At the r²SCAN+D3(BJ) level, BrHg2I (space group P4_2cm, no. 101) shows a formation enthalpy of -0.1 eV per atom.
According to r²SCAN, CdZn2Zr (space group P4/mmm, no. 123) has a formation enthalpy of -0.2 eV per atom.
According to SevenNet-0 (machine-learned potential), Li2BiSbTe4 (space group P2/m) has a formation enthalpy of -0.5 eV per atom.
At the HSE06 level, GaSi3Sr2 (space group Pmm2, no. 25) shows a formation enthalpy of -0.4 eV per atom.
At the r²SCAN level, TiBC (space group P63/mmc) shows a formation enthalpy of -0.6 eV per atom.
At the PBEsol level, NaAgPtCl6 (space group P312) shows a formation enthalpy of -0.8 eV per atom.
According to r²SCAN+rVV10, Mg2Mn2SiGe (space group Imma) (remark: not the ground state) has a formation enthalpy of -0.3 eV per atom.
According to HSE06, MgZn3Hg2O6 (space group Pm) has a formation enthalpy of -1.2 eV per atom.
At the PBEsol level, GaMgPt2 (space group P4/mmm, no. 123) shows a formation enthalpy of -0.7 eV per atom.
According to r²SCAN, Ba2KO6Re (space group Fm-3m, no. 225) has a formation enthalpy of -2.4 eV per atom.
According to r²SCAN, CsNaS (space group P-6m2, no. 187) has a formation enthalpy of -1.2 eV per atom.
At the PBEsol level, CaNiPtSi2 (space group I-4m2, no. 119) shows a formation enthalpy of -0.8 eV per atom.
According to PBEsol, AgAlPd2 (space group P4/mmm, no. 123) has a formation enthalpy of -0.6 eV per atom.
At the PBEsol level, In2B3AsBi4 (space group R3m) shows a formation enthalpy of 0.5 eV per atom.
According to r²SCAN, Nb7Pt4Ta (space group I4mm, no. 107) has a formation enthalpy of -0.4 eV per atom.
According to LDA, Al2C2Sr (space group P-3m1, no. 164) has a formation enthalpy of -0.2 eV per atom.
At the r²SCAN level, GeSiTa4 (space group I422, no. 97) shows a formation enthalpy of -0.5 eV per atom.
At the PET-OMAD-S (machine-learned potential) level, Ga3N8Sc5 (space group Immm, no. 71) shows a formation enthalpy of -1.3 eV per atom.
At the PBEsol level, GaGeMg4Pt2 (space group P-6m2, no. 187) shows a formation enthalpy of -0.6 eV per atom.
At the r²SCAN level, In2TiCl6 (space group C2/m) (remark: doubtful: it includes the strain energy of another functional's geometry) shows a formation enthalpy of -1.4 eV per atom.
At the mBEEF level, CTaTi (space group R3m, no. 160) (remark: doubtful: it includes the strain energy of another functional's geometry) shows a formation enthalpy of -0.6 eV per atom.
According to vdW-DF3-opt2, Rh3Sn (space group I4/mmm, no. 139) (remark: doubtful: it includes the strain energy of another functional's geometry) has a formation enthalpy of -0.2 eV per atom.
At the HSE06 level, Al2As4Ga3Sb (space group R3m, no. 160) shows a formation enthalpy of -0.5 eV per atom.
At the PET-MAD-S 1.6 (machine-learned potential) level, ZrCuInAl (space group Pmmm) shows a formation enthalpy of -0.3 eV per atom.